DFT results

MACE-MPA-0 (machine-learned potential) gives Cs3AgGe4 [Pmmn] a Hill shear modulus of 7.85 GPa, a Hill-averaged Young's modulus of 20.27 GPa, a ν_H of 0.290, a polycrystalline P-wave velocity of 2.484 km/s, a speed of sound (shear waves, polycrystal) of 1.350 km/s and an elastic-constant Debye temperature T_D of 132.9 K.
PET-MAD-S 1.6+D3(BJ) (machine-learned potential) predicts that trigonal SnZnCl6 [#147] has a Hill shear modulus of 6.95 GPa, a Hill-averaged Young's modulus of 18.94 GPa, a highest phonon frequency at q = 0 for the cell used in the calculation of 380.7 1/cm, a ΔE relative to the R-3 configuration of -3.299 meV per atom, a ν_H of 0.362 and a polycrystalline P-wave velocity of 3.037 km/s.
PET-OMat-S (machine-learned potential) gives orthorhombic Al3In2As4Sb [#44] (cell parameters taken from Ga2Al3As4Sb) a Hill shear modulus of 28.31 GPa, a Hill-averaged Young's modulus of 75.92 GPa, a ν_H of 0.341, a polycrystalline P-wave velocity of 4.899 km/s, a speed of sound (shear waves, polycrystal) of 2.406 km/s and an elastic-constant Debye temperature T_D of 275.6 K.
SevenNet-0 (machine-learned potential) predicts that tetragonal ZnMg2Se2Te [#119] has a Hill shear modulus of 17.04 GPa, a Hill-averaged Young's modulus of 45.37 GPa, a stiffness matrix element C11 of 72.58 GPa, a stiffness matrix element C12 of 23.60 GPa, a stiffness matrix element C13 of 37.35 GPa and a stiffness matrix element C33 of 62.17 GPa.
PET-OMAD-S (machine-learned potential) gives orthorhombic Mg3Cd2S3Se2 [#44] a Hill shear modulus of 15.65 GPa, a Hill-averaged Young's modulus of 42.78 GPa, a ν_H of 0.366, a polycrystalline P-wave velocity of 4.477 km/s, a speed of sound (shear waves, polycrystal) of 2.055 km/s and an elastic-constant Debye temperature T_D of 236.7 K.
MACE-MPA-0 (machine-learned potential) gives Hf3ZrO2Te2 [P3m1] a Hill shear modulus of 49.70 GPa, a Hill-averaged Young's modulus of 132.5 GPa, a stiffness matrix element C11 of 178.4 GPa, a stiffness matrix element C12 of 101.1 GPa, a stiffness matrix element C13 of 104.1 GPa and a stiffness matrix element C33 of 220.8 GPa.
SevenNet-l3i5 (machine-learned potential) gives WCo2Ni [I-4m2] a Hill shear modulus of 98.80 GPa, a Hill-averaged Young's modulus of 264.4 GPa, a stiffness matrix element C11 of 329.3 GPa, a stiffness matrix element C12 of 270.7 GPa, a stiffness matrix element C13 of 219.1 GPa and a stiffness matrix element C33 of 373.1 GPa.
MACE-MPA-0 (machine-learned potential) gives hexagonal Cu2Pt3Ba [#191] a Hill shear modulus of 50.24 GPa, a Hill-averaged Young's modulus of 131.6 GPa, a stiffness matrix element C11 of 179.6 GPa, a stiffness matrix element C12 of 80.00 GPa, a stiffness matrix element C13 of 80.46 GPa and a stiffness matrix element C33 of 199.7 GPa.
PET-MAD-S 1.6 (machine-learned potential) gives stannite Cu2CdSiTe4 [I-42m] a Hill shear modulus of 21.96 GPa, a Hill-averaged Young's modulus of 57.80 GPa, a stiffness matrix element C11 of 71.81 GPa, a stiffness matrix element C12 of 45.14 GPa, a stiffness matrix element C13 of 42.84 GPa and a stiffness matrix element C33 of 66.92 GPa.
SevenNet-l3i5 (machine-learned potential) predicts that Ti2Co2Cu2GaAl [P-4m2] (remark: doubtful: it relaxed to a cell whose proportions differ from the given one's by over 8%) has a Hill shear modulus of 30.00 GPa, a Hill-averaged Young's modulus of 84.29 GPa, a stiffness matrix element C11 of 202.1 GPa, a stiffness matrix element C12 of 96.70 GPa, a stiffness matrix element C13 of 144.6 GPa and a stiffness matrix element C33 of 154.5 GPa.
PET-MAD-S 1.6 (machine-learned potential) gives triclinic Ga2AuAgTe8 [#2] a Hill shear modulus of 16.82 GPa, a Hill-averaged Young's modulus of 43.60 GPa, a ν_H of 0.296, a polycrystalline P-wave velocity of 2.812 km/s, a speed of sound (shear waves, polycrystal) of 1.514 km/s and an elastic-constant Debye temperature T_D of 166.5 K.
MACE-MPA-0 (machine-learned potential) predicts that hexagonal Al2VTi3N2 [#187] has a Hill shear modulus of 111.8 GPa, a Hill-averaged Young's modulus of 275.6 GPa, a highest phonon frequency at q = 0 for the cell used in the calculation of 541.3 1/cm, a ΔE relative to the P3m1 configuration of 1.171 meV per atom, a ν_H of 0.233 and a polycrystalline P-wave velocity of 8.463 km/s.
PET-MAD-S 1.6 (machine-learned potential) predicts that tetragonal Cd3Be2SSe4 [#119] has a Hill shear modulus of 23.88 GPa, a Hill-averaged Young's modulus of 63.22 GPa, a stiffness matrix element C11 of 94.74 GPa, a stiffness matrix element C12 of 30.33 GPa, a stiffness matrix element C13 of 49.10 GPa and a stiffness matrix element C33 of 94.29 GPa.
MACE-MPA-0 (machine-learned potential) predicts that monoclinic MnAg2SiSSe3 [#8] has a Hill shear modulus of 13.42 GPa, a Hill-averaged Young's modulus of 36.84 GPa, a ν_H of 0.372, a polycrystalline P-wave velocity of 3.710 km/s, a speed of sound (shear waves, polycrystal) of 1.673 km/s and an elastic-constant Debye temperature T_D of 193.2 K.
PET-OMAD-S (machine-learned potential) gives orthorhombic Al2Ga3Hf3 [#47] (cell parameters taken from Ti3Ga3Al2) a Hill shear modulus of 91.74 GPa, a Hill-averaged Young's modulus of 234.7 GPa, a ν_H of 0.279, a polycrystalline P-wave velocity of 5.258 km/s, a speed of sound (shear waves, polycrystal) of 2.910 km/s and an elastic-constant Debye temperature T_D of 388.8 K.
PET-OMAD-S (machine-learned potential) predicts that rhombohedral Ga3Zn3Au2 [#155] has a Hill shear modulus of 32.93 GPa, a Hill-averaged Young's modulus of 88.81 GPa, a stiffness matrix element C11 of 140.9 GPa, a stiffness matrix element C12 of 75.35 GPa, a stiffness matrix element C13 of 76.70 GPa and a stiffness matrix element C33 of 139.5 GPa.
PET-OMat-S (machine-learned potential) gives rhombohedral Al3Ir3Si [#166] (cell parameters taken from Co3Al3Si) a Hill shear modulus of 162.0 GPa, a Hill-averaged Young's modulus of 431.3 GPa, a stiffness matrix element C11 of 695.0 GPa, a stiffness matrix element C12 of 335.6 GPa, a stiffness matrix element C13 of 285.8 GPa and a stiffness matrix element C33 of 641.8 GPa.
PET-OMat-S (machine-learned potential) predicts that rhombohedral AlB6As7 [#146] has a Hill shear modulus of 93.47 GPa, a Hill-averaged Young's modulus of 220.3 GPa, a stiffness matrix element C11 of 246.9 GPa, a stiffness matrix element C12 of 49.60 GPa, a stiffness matrix element C13 of 43.33 GPa and a stiffness matrix element C33 of 262.0 GPa.
PET-OMAD-S (machine-learned potential) gives orthorhombic Ti2HfN2 [#71] a Hill shear modulus of 125.5 GPa, a Hill-averaged Young's modulus of 309.3 GPa, a ν_H of 0.232, a polycrystalline P-wave velocity of 6.568 km/s, a speed of sound (shear waves, polycrystal) of 3.879 km/s and an elastic-constant Debye temperature T_D of 558.4 K.
MACE-MPA-0 (machine-learned potential) gives orthorhombic Cu3PdPt [#44] a Hill shear modulus of 53.38 GPa, a Hill-averaged Young's modulus of 144.2 GPa, a ν_H of 0.350, a polycrystalline P-wave velocity of 4.382 km/s, a speed of sound (shear waves, polycrystal) of 2.103 km/s and an elastic-constant Debye temperature T_D of 295.4 K.
DFT (r2SCAN) gives tetragonal Al2CdTe4 [#111] (cell parameters taken from ZnAl2Te4) a Hill shear modulus of 19.13 GPa, a Hill-averaged Young's modulus of 50.28 GPa, a stiffness matrix element C11 of 64.36 GPa, a stiffness matrix element C12 of 44.04 GPa and a stiffness matrix element C13 of 34.09 GPa.
MACE-MPA-0 (machine-learned potential) predicts that tetragonal CuY2O4 [#139] (cell parameters taken from Ce2CuO4) has a Hill shear modulus of 47.87 GPa, a Hill-averaged Young's modulus of 126.8 GPa, a stiffness matrix element C11 of 226.2 GPa, a stiffness matrix element C12 of 119.0 GPa, a stiffness matrix element C13 of 46.53 GPa and a stiffness matrix element C33 of 219.5 GPa.
EAM (force field) gives tetragonal Pd9Fe2Mg [#139] (I4/mmm ordering, 67% unlike pairs) a Hill shear modulus of 46.88 GPa, a Hill-averaged Young's modulus of 129.3 GPa, a highest phonon frequency at q = 0 for the cell used in the calculation of 393.1 1/cm, a ΔE relative to the P4/mmm configuration of 16.11 meV per atom, a ν_H of 0.379 and a polycrystalline P-wave velocity of 4.827 km/s.
SevenNet-0 (machine-learned potential) predicts that cubic Pt4MgCa [#216] has a Hill shear modulus of 23.47 GPa, a Hill-averaged Young's modulus of 66.98 GPa, a stiffness matrix element C11 of 181.9 GPa, a stiffness matrix element C12 of 138.0 GPa, a stiffness matrix element C44 of 24.57 GPa and a ν_H of 0.427.
PET-OMAD-S+D3(BJ) (machine-learned potential) gives tetragonal TiKRbCl6 [#82] a Hill shear modulus of 11.07 GPa, a Hill-averaged Young's modulus of 28.31 GPa, a stiffness matrix element C11 of 38.61 GPa, a stiffness matrix element C12 of 8.75 GPa, a stiffness matrix element C13 of 16.64 GPa and a stiffness matrix element C33 of 30.74 GPa.
DFT (r2SCAN) predicts that tetragonal ordered Mg0.5Cd0.5Se [#123] has a Hill shear modulus of 38.66 GPa, a Hill-averaged Young's modulus of 97.66 GPa, a stiffness matrix element C11 of 120.5 GPa, a stiffness matrix element C12 of 43.13 GPa, a stiffness matrix element C13 of 42.47 GPa and a stiffness matrix element C33 of 121.3 GPa.
rev-vdW-DF2 predicts that ZnSc2GeO6 [P-3m1] has a Hill shear modulus of 22.93 GPa, a Hill-averaged Young's modulus of 63.88 GPa, a stiffness matrix element C11 of 171.3 GPa, a stiffness matrix element C12 of 137.7 GPa, a stiffness matrix element C13 of 70.06 GPa and a stiffness matrix element C33 of 94.61 GPa.
When Te (A8, P3121) at ambient pressure is measured, the shear modulus is 16.7 GPa. When Te (P3121) at ambient pressure is measured, the Young's modulus is 39 GPa. When Te (hexagonal, P3121) at ambient pressure is measured, the Poisson's ratio is 0.33. PET-OMat-S (machine-learned potential) predicts that cubic tellurium [#221] (pressure: 1.5 GPa) has a Hill shear modulus of 13.37 GPa, a Hill-averaged Young's modulus of 37.25 GPa, a stiffness matrix element C11 of 77.44 GPa, a stiffness matrix element C12 of 48.06 GPa, a stiffness matrix element C44 of 12.56 GPa and a ν_H of 0.393.
MACE-MPA-0 (machine-learned potential) predicts that orthorhombic AlZr2La [#63] (remark: doubtful: the cell is unstable against strain in DFT) has a Hill shear modulus of 21.70 GPa, a Hill-averaged Young's modulus of 58.21 GPa, a ν_H of 0.341, a polycrystalline P-wave velocity of 4.006 km/s, a speed of sound (shear waves, polycrystal) of 1.967 km/s and an elastic-constant Debye temperature T_D of 222.6 K.
PET-OMat-S (machine-learned potential) gives rhombohedral FeAlAu2O4 [#166] a Hill shear modulus of 76.47 GPa, a Hill-averaged Young's modulus of 194.4 GPa, a stiffness matrix element C11 of 268.0 GPa, a stiffness matrix element C12 of 65.99 GPa, a stiffness matrix element C13 of 58.13 GPa and a stiffness matrix element C33 of 390.4 GPa.
PET-OMAD-S (machine-learned potential) gives MgScInAl [Pmmm] a Hill shear modulus of 43.02 GPa, a Hill-averaged Young's modulus of 104.7 GPa, a ν_H of 0.216, a polycrystalline P-wave velocity of 5.184 km/s, a speed of sound (shear waves, polycrystal) of 3.118 km/s and an elastic-constant Debye temperature T_D of 379.5 K.
PET-OMat-S (machine-learned potential) predicts that triclinic MnMg2As2O8 [#2] has a Hill shear modulus of 31.57 GPa, a Hill-averaged Young's modulus of 82.17 GPa, a ν_H of 0.301, a polycrystalline P-wave velocity of 5.452 km/s, a speed of sound (shear waves, polycrystal) of 2.906 km/s and an elastic-constant Debye temperature T_D of 410.8 K.